Calculated properties

*BH3 → *BH2 + *H on N(CH3)2*-precovered Mo(321), 3.6 N(CH3)2* nm⁻² (1.11 nm² cell) was studied in rev-vdW-DF2, where its d_TS(B-H), breaking bond equals 1.67 Å, its magnitude of the TS imaginary frequency with the slab atoms held fixed equals 495 cm⁻¹ and its q_Bader(ads) at the TS equals -0.97 e.